## tetragonal RhPt₂Ni₂Al₅ (110) (No. 123), 8.3 Å film
HSEsol+SOC results
work function: 4.9 eV

## plumboselite (Pb₃SeO₅), isolated sheet, 1 layer
rVV10 results
calculated smallest direct gap: 2.887 eV

## scheelite-type BaMoO4 (I41/a)
r²SCAN+rVV10 results
calculated widest gap near the Fermi level: 4.625 eV
calculated gap between filled and empty levels: 4.625 eV
measured: optical gap 4.3 eV (scheelite, powder, solid-state synthesis at 900 C, crystallite size 154 nm, UV-Vis absorption)

## rhombohedral AgTlO₂ (11-20) (No. 166), 8.6 Å film
HSE06 hybrid DFT results
calculated band gap: 0.9 eV

## tetragonal Nb₄VRu (No. 123), palladium at the ruthenium position, 1 in 4
r²SCAN+SOC results
substitution energy: 0.7 eV

## tetragonal MnCo₂Al₃ (No. 123)
PBEsol+DMFT results
largest lasting moment of a d shell in the paramagnet: 1.976 μB
largest instantaneous moment of a d shell: 2.578 μB

## tetragonal ordered Ta₀.₂Nb₀.₈Mn (110) (No. 123), 8.6 Å film
HSE06 hybrid DFT results
remark: doubtful: it includes the strain energy of another functional's geometry
surface energy: 1.5 J/m2

## BeZnS2, (11-20) film, about 7 Å thick ({110} on the underlying cubic axes)
HSE03 results
electron affinity: 2.9 eV

## rhombohedral Ga₃Al₂N₃As₂ (No. 160)
rev-vdW-DF2 results
density of states within about 0.4 eV of the Fermi level: 0.128 states/eV per atom

## trigonal MnPbTeO₆ (11-20) (No. 149), 5.1 Å film
DFT (PBEsol) results
remark: not the ground state; doubtful: the result may have an error that comes from the set-up or the analysis
largest spin moment on one atom: 2.194 μB

## cubic Laves phase LaAl₂ (No. 227)
vdW-DF3-opt1 results
density of states within about 0.4 eV of the Fermi level: 0.614 states/eV per atom

## rhombohedral Cd₃ZnSTe₃ (11-20) (No. 160), 4.4 Å film
optPBE-vdW results
remark: doubtful: it includes the strain energy of another functional's geometry
surface energy: 0.3 J/m2

## tetragonal Pb₂Sn₂SSe₃ (No. 99)
r2SCAN meta-GGA results
calculated band gap: 0.0 eV

## orthorhombic Pb₂SnS₃ (110) (No. 59), 11.7 Å film
DFT (PBEsol) results
surface energy: 0.3 J/m2

## TlCr5S8 (C2/m), neutral Cr vacancy (site 2 of 3), 28-atom cell
DFT (PBEsol) results
remark: not the ground state; doubtful: it relaxed to a cell whose proportions differ from the given one's by over 8%
calculated gap between filled and empty levels: 0.000 eV

## rhombohedral CaLa₂SnO₆ (No. 148), niobium at the tin position, 1 in 4
r2SCAN meta-GGA results
net spin moment of the cell: 1 μB
largest spin moment on one atom: 0.608 μB

## hexagonal HfPdNiAl (11-20) (No. 187), 6.2 Å film
HISS results
density of states within about 0.2 eV of the Fermi level: 0.538 states/eV per atom

## orthorhombic MgPd₂ (No. 62)
LDA (VWN) results
density of states within about 0.4 eV of the Fermi level: 0.384 states/eV per atom

## Ga4TeSeS2 (Pm), sheet, 1 layer
r²SCAN+D3(BJ) results
cleavage energy: 0.2 J/m2

## monoclinic Gd₂SCl₄ (No. 15), neutral antisite sulfur on the chlorine sublattice (next to 2 Gd), 28-atom cell
HSE06 hybrid DFT results
calculated widest gap near the Fermi level: 2.585 eV
calculated gap between filled and empty levels: 1.601 eV
net spin moment of the cell: 57 μB
largest spin moment on one atom: 7.012 μB

## monoclinic BaIn₄Sb₂ (No. 12)
PET-MAD-S 1.6 (machine-learned potential) results
bulk modulus: 27 GPa

## stannite Cu₂HgSnSe₄, chlorine at the selenium position, 1 in 16
r²SCAN+D3(BJ) results
net spin moment of the cell: 0.933 μB
largest spin moment on one atom: 0.143 μB

## tetragonal Ti₄NbGe₃ (101) (No. 140), 4.5 Å film
r2SCAN meta-GGA results
density of states within about 0.2 eV of the Fermi level: 1.015 states/eV per atom

## Ag3Cu (P-6m2), (11-20) surface, 5.6 Å film
r2SCAN meta-GGA results
mean distance to the nearest neighbour: 2.602 Å
distance between the film's outermost nuclei: 4.188 Å
shortest distance between two atoms: 2.424 Å

## trigonal NbW₃Mo₂C₃ (No. 156), vanadium at the niobium position, 1 in 4
HSE06 hybrid DFT results
substitution energy: 0.1 eV

## Sn2PtS6 (C2/m), Cl substituting for S (next to 1 Pt and 2 Sn), 1 in 18
r²SCAN+D3(BJ) results
substitution energy: 0.2 eV

## monoclinic Ru₂O₅ (001) (No. 12), 9.7 Å film
BEEF-vdW results
calculated band gap: 0.0 eV

## hexagonal Au₃Ag₂In₃ (No. 193), zinc at the silver position, 1 in 8
r2SCAN meta-GGA results
substitution energy: 0.0 eV

## cubic VPd₃ (No. 221), bismuth at the vanadium position, 1 in 8
HSE06 hybrid DFT results
remark: not the ground state; doubtful: the run may have ended in a false, metastable or unconverged electronic or spin state
density of states within about 0.4 eV of the Fermi level: 0.396 states/eV per atom
spin polarisation near the Fermi level: 28.97 %
net spin moment of the cell: 12.45 μB
largest spin moment on one atom: 2.045 μB

## monoclinic Zr₂CoSi₂ (No. 12)
WC results
density of states within about 0.2 eV of the Fermi level: 0.721 states/eV per atom

## ZrInAl2 (I-4m2)
PET-MAD-S 1.6 (machine-learned potential) results
lowest optical phonon at the zone centre (negative if imaginary): 139.8 cm⁻¹

## layered LiRhO₂ (11-20), 9.1 Å film
r2SCAN meta-GGA results
mean distance to the nearest neighbour: 1.979 Å
distance between the film's outermost nuclei: 7.632 Å
shortest distance between two atoms: 1.940 Å